Calculated properties

We ran HSE06 on NbZn$_{2}$ (P6/mmm, #191) and found that its formation energy is -0.04 eV atom⁻¹. When NiAuAl2 (P3m1) is calculated with rSCAN, the formation energy is -0.13 eV atom⁻¹. We ran HSE06 on CuAg$_{2}$O (C2/m, #12) and found that its formation energy is -0.05 eV atom⁻¹. When SrLaTi$_{2}$O$_{6}$ (I$\bar{4}$2m, #121) is calculated with WC (remark: doubtful: it includes the strain energy of another functional's geometry), the formation energy is -3.33 eV atom⁻¹. When V$_{5}$RhGa$_{2}$ (P$\bar{4}$m2, #115) is calculated with PBEsol, the formation energy is -0.38 eV atom⁻¹. When CaAuAg (Imma, #74) is calculated with HSE06 (remark: doubtful: it includes the strain energy of another functional's geometry), the formation energy is -0.43 eV atom⁻¹. When ReAlGe (P4/nmm, #129) is calculated with WC (remark: doubtful: it includes the strain energy of another functional's geometry), the formation energy is -0.24 eV atom⁻¹. We ran revTPSS on Rb$_{2}$NaAlF$_{6}$ (P$\bar{3}$m1, #164) (remark: doubtful: it includes the strain energy of another functional's geometry) and found that its formation energy is -3.12 eV atom⁻¹. When ScIn$_{2}$Al (I$\bar{4}$m2, #119) is calculated with PBEsol, the formation energy is -0.31 eV atom⁻¹. We ran revTPSS on MgAgZn4Al6 (C2/m) (remark: doubtful: it includes the strain energy of another functional's geometry) and found that its formation energy is 0.03 eV atom⁻¹. We ran PET-OMat-S (machine-learned potential) on SnCdZn$_{6}$Se$_{8}$ (P$\bar{4}$2m, #111) and found that its formation energy is -0.59 eV atom⁻¹. When Ca2CN2O (R-3m) is calculated with PBEsol, the formation energy is -1.63 eV atom⁻¹. When Cd$_{3}$Sn$_{2}$SeTe$_{4}$ (I4mm, #107) is calculated with r2SCAN+SOC, the formation energy is -0.37 eV atom⁻¹. When CF-type CaAl$_{2}$O$_{4}$ is calculated with PBEsol, the formation energy is -3.11 eV atom⁻¹. As measured, CaAl2O4 (orthorhombic) has a formation enthalpy of -2326 kJ/mol. We ran rMS-RPBEl on AgIn2AlF6 (Fm-3m) and found that its formation energy is -2.07 eV atom⁻¹. We ran AM05 on LuAuSi (P63mc) and found that its formation energy is -0.81 eV atom⁻¹.